Calculated properties

crystal & space group & case & functional & electron work function [eV] \\
\hline
ErMn₆Sn₆ & P6/mmm & (10-11) slab & RPBE & 4.18 \\
NiAuSn₂ & P-3m1 & (11-20) slab, ISPIN = 1 & DFT-LDA & 4.83 \\
Ir₂Si₃ & P6₃/mmc & (10-10) slab & r2SCAN meta-GGA & 4.92 \\
Cu₁₃Ge₂ & P-1 & (2-10) slab & r2SCAN meta-GGA & 4.84 \\
Hf₃ZrN & P2/m & (11-2) slab & r2SCAN+rVV10 & 3.94 \\
L10 NiPt & - & (100) slab & r2SCAN meta-GGA & 4.74 \\
Nb2Te3 & C2/m & (100) surface & r2SCAN+rVV10 & 4.73 \\
La3AuN & Pnma & (121) surface & r2SCAN meta-GGA & 2.33 \\